| Crystal | Space group | Functional | Remark | E_surf [J m-2] |
|---|---|---|---|---|
| (110)-oriented LiZnSb surface | F-43m | r²SCAN+rVV10 | - | 0.54 |
| (101)-oriented SmPtSi surface | I41md | r2SCAN | - | 1.48 |
| (331)-oriented half-Heusler ScPtSb surface | - | r²SCAN+rVV10 | may be polar | 1.70 |